{"formula": "bare W(110) slab", "case": "reaction Ru(tmm)(CO)3 → C7H5O3Ru* + H* (by C-H scission; Ru(tmm)(CO)3 = tricarbonyl(trimethylenemethane)ruthenium) at a full inhibitor layer of aniline (bound by aniline → C6H6N* + ½ H2; 2.7 per nm²), less one molecule per cell,, 1.48 nm² cell", "xc": "r²SCAN+rVV10", "Bader atomic charge of the C atom taking part in the reaction, at the transition state [e]": -0.62, "Bader atomic charge of the H atom taking part in the reaction, at the transition state [e]": -0.23}
{"formula": "clean (100)-oriented TiN surface", "case": "reaction [C3H7O]* + MoO2Cl2 → Cl* + [C3H7O]MoO2Cl at a full inhibitor layer of isopropanol (bound by iPrOH → C3H7O* + ½ H2; 5.0 per nm²), less one molecule per cell,, 1.78 nm² cell, gas at 10 Pa", "xc": "transition-state theory on optB88-vdW//r²SCAN+rVV10", "remark": "not checked against measurements; with estimated vibrations", "Ea(from adsorbed state, 400 °C) in the Arrhenius rate law [eV]": 0.59, "log10 of the first-order rate constant for reaction of the adsorbed species, in s⁻¹, at 400 °C": 8.8, "log10 of the reactive sticking probability at 400 °C": 0.0}
{"formula": "silicon (100)-(2×1) surface in which every dimer carries one OH group and one hydrogen atom (OH always on the same side of the row)", "case": "reaction O-H* + Ru(tmm)(CO)3 → O-Ru(CO)3(tmm·H)* (Ru(tmm)(CO)3 = tricarbonyl(trimethylenemethane)ruthenium), 1.18 nm² cell", "xc": "rev-vdW-DF2//r²SCAN+rVV10", "remark": "r2SCAN+rVV10 missed its lab check on barriers", "activation energy from the adsorbed state [eV]": 0.98, "TS energy relative to separated reactants [eV]": 0.47}
{"formula": "a-SiO₂ with a surface OH coverage of 4.1 per nm²", "case": "reaction O-H* + Ni(dmap)2 → O-Ni(dmap)* + Hdmap (Ni(dmap)2 = bis(1-dimethylamino-2-propoxo)nickel), 1.45 nm² cell, gas at 10 Pa", "xc": "transition-state theory on r²SCAN+rVV10", "remark": "this method missed its lab check on sticking probabilities; a spin crossing wasn't calculated; a structure isn't fully relaxed; an unconfirmed saddle; its electronic state is in doubt; one patch of a glass that a learned potential made; the path was followed in a higher electronic state; the slab has a lower form; with estimated vibrations", "Ea(from adsorbed state, 250 °C) in the Arrhenius rate law [eV]": 0.51, "lg(A/s⁻¹) for the forward reaction of the adsorbed reactant, T = 250 °C": 9.9, "log10 of the first-order rate constant for reaction of the adsorbed species, in s⁻¹, at 250 °C": 5.0, "lg(k_rev/s⁻¹), T = 250 °C": 5.9, "log10 of the reactive sticking probability at 250 °C": 0.0}